r2SCAN+D3(BJ) predicts that S substituting for Te in V3Te2 in I4/mmm (1 in 10) has an a of 3.245 Å, a cell length c of 17.70 Å, an average distance from the dopant site to its 5 nearest neighbors of 2.424 Å and a ΔV_atom/V_atom of -1.566 %.
DFT (r2SCAN) predicts that the point defect Pt_Cu in Ti3Cu2Al in P4/mmm, no. 123 (substitution level 1/8) has an a of 2.797 Å, a cell length c of 11.36 Å, an average distance from the dopant site to its 12 nearest neighbors of 2.744 Å and a ΔV_atom/V_atom of 0.816 %.